harmonic transition-state theory on RPBE//rev-vdW-DF2 predicts that the reaction Pt(Cp)* → Pt(cyclo[CCHCHCHCH])* + H* on Pt(111) (remark: an adsorbate's ring lies on the surface, and has nearly left its metal; the barrier may be too low, as DFT didn't follow the whole path) has a log10(k_rev/s⁻¹) at 300 °C, per site at unit coverages of 9.4.